Simulation summary

Task: estimate the PBEsol result for Si: the Si(001) surface with 1 B, 2 Cl and 3 Si added, structure 3669cd.
Answer: E_rel (start = 0) -0.31 eV